Calculated properties

When tetragonal LaCuAuGe2 (I-4m2) is calculated with r²SCAN, the mean atomic volume is 19.5 Å³ per atom.

We ran rVV10 on C6HCl2N3O6 (C2) (at 1.5 GPa) (remark: doubtful) and found that its average electron effective mass is 4.87 m0.

When cubic Sr2AgBi (Pm-3m) is calculated with GGA-PBEsol, the ΔH_f is -0.56 eV atom⁻¹.

When YbScRh2Te2 (P-4m2) (+1% biaxial strain in the (001) plane) is calculated with r²SCAN, the cell parameter a is 4.542 angstrom, the unit cell dimension c is 6.342 angstrom, the calculated density is 8.619 g cm⁻³, the mean distance to the closest neighbouring atom is 2.747 angstrom, the distance from rhodium to the closest atom in its first coordination shell is 2.698 angstrom and the longest Rh bond length in the first coordination shell is 2.845 angstrom.

When hexagonal BTe3O3F15 (P63/m) (-3% biaxial strain in the (0001) plane) is calculated with TPSSh, the calculated minimum direct band gap is 5.838 eV.

We ran SG4 on monoclinic C2H8CdI2N4Te2 (P21/c) and found that its hole conductivity effective mass (directional harmonic mean) is 2.255 m0.

When monoclinic ordered InGa0.5Al0.5O3 (Cm) (+0.5% biaxial strain in the (010) plane) is calculated with r²SCAN, the longest O bond length in the first coordination shell is 2.182 angstrom and the perpendicular strain ε_⊥ along the (010) normal is -0.296 %.

We ran MS1 on rhombohedral SrBi2S4 (R-3m) and found that its hole conductivity effective mass (directional harmonic mean) is 0.905 m0.